DFT results

corundum (aluminium oxide), zirconium-for-aluminum substitution next to a silicon-for-aluminum substitution (ZrAl–SiAl), charge +1, spin 1/2, about C1 symmetry, nucleus: Al with 6 O at 1.83 to 2.03 Å, 3.53 Å from the atom with the most spin / HSE06 (remark: this charge is never the stable one; the isotropic part lacks core polarization) / smallest-magnitude principal value of the ²⁷Al hyperfine tensor 25.4 MHz / ²⁷Al principal hyperfine constant A$_{ii}$ (middle in magnitude) 25.6 MHz / largest-magnitude principal value of the ²⁷Al hyperfine tensor 29.5 MHz
wurtzite aluminum nitride (space group P6$_3$mc), silver-for-aluminum substitution (AgAl), charge -1, spin 1/2, about C3v symmetry, nucleus: Al with 4 N at 1.86 to 1.91 Å, 1.86 Å from the atom with the most spin, mean of 3 alike / HSE06 (remark: the isotropic part lacks core polarization) / smallest-magnitude principal value of the ²⁷Al hyperfine tensor -13.9 MHz / ²⁷Al principal hyperfine constant A$_{ii}$ (middle in magnitude) -15.0 MHz / largest-magnitude principal value of the ²⁷Al hyperfine tensor -15.6 MHz